DFT results

| Formula | Space group | Functional | Compression modulus [GPa] |
|---|---|---|---|
| Li2GeMoO6 | R-3, #148 | PET-OMat-S (machine-learned potential) | 149 |